DFT results

As on Ga's site next to Ga on As's site in zinc-blende GaAs (F-43m) (charge +1, spin 1/2, about Cs symmetry, nucleus: Ga with 3 As at 2.43 to 2.48 Å and 1 Ga at 2.49 Å, 2.49 Å from the atom with the most spin, mean of 2 alike) was studied in HSE06 (remark: probably depends on the cell's size; sensitive to the k-mesh; the isotropic part lacks core polarization), where its ⁶⁹Ga principal hyperfine coupling constant (smallest in magnitude) equals 162 MHz, its ⁶⁹Ga A-tensor eigenvalue of intermediate magnitude equals 166 MHz and its gallium-69 hyperfine parameter along the principal axis of strongest coupling equals 287 MHz.
The band of the torsion of SH bonded to Ge (one mode per cell) at the reacting site after the step S-H* + Hf(NMe2)4 → S-Hf(NMe2)3* + HNMe2 on dimerized Ge(100)-(2×1) slab with one Ge–SH and one Ge–H bond per dimer (all Ge–SH on the same side of the row) (cell area 1.3 nm²) was studied in PBEsol (remark: the product may have lower forms), where its band position (harmonic approximation) equals 405 1/cm.
Within PBEsol on HSE06 geometries, the Ca–vacancy complex (Ca(Hf)–v(O)) in monoclinic hafnia (P21/c) (charge -1, spin 1/2, on the O site with 3 Hf at a mean 2.08 Å, about C1 symmetry, nucleus: O with 4 Hf at 2.08 to 2.25 Å, 4.92 Å from the atom with the most spin) is found to have an a_iso(¹⁷O) of -8.19 MHz, an axial component of the ¹⁷O hyperfine tensor, (A∥ − A_iso)/2 of -1.39 MHz and an atomic spin population (Voronoi partitioning) of 0.011 electrons.
a single niobium atom substituted into the copper lattice 2.5 Å beneath the (110) face was studied in BEEF-vdW on rescaled rev-vdW-DF2 geometries (remark: the same calculation in rev-vdW-DF2 missed its lab check on pure metals), where its E_f(Nb_Cu) with respect to solid Nb and Cu equals 1.05 eV and its E_segr from a like site at 3.7 Å depth to this site (negative if exothermic) equals -0.16 eV.